DFT results

Within r2SCAN, Ag1 Pd2 Pt5 [Pbam, orthorhombic] is found to have an absorptive part ε_2 of the interband dielectric function averaged from 800 to 2500 nm of 72.
Within r2SCAN+rVV10, Bi1 La6 Sb3 Te2 [C2/m, monoclinic] is found to have an occupied Bi 6p band centre relative to E_F of -2.16 eV, a Sb 5s electron count per atom (filled states) of 1.5, an occupied Sb 5s band centre relative to E_F of -9.19 eV, a Sb 5p electron count per atom (filled states) of 3.7, an occupied Sb 5p band centre relative to E_F of -2.37 eV and a Te 5s electron count per atom (filled states) of 1.6.
Within r2SCAN, In1 Pd5 Sb1 [P4/mmm, tetragonal] (remark: metallic, and in good metals electrons carry most of the heat) is found to have a κ_e (Wiedemann–Franz, 300 K) of 52 W/m·K, a Pugh's ductility index (B/G) of 2.93, a longitudinal wave speed c_L of 4.53 km/s, a transverse sound velocity of 2.20 km/s, a mean sound velocity v_m of 2.47 km/s, a Debye temperature of 284 K and a minimum phonon thermal conductivity of 0.74 W/m·K.
Hf2NbAg [P4/mmm] was studied in r2SCAN, where its spectral reflectance R(λ) at 450 nm equals 48 %, its spectral reflectance R(λ) at 550 nm equals 50 %, its spectral reflectance R(λ) at 633 nm equals 54 % and its spectral reflectance R(λ) at 650 nm equals 55 %.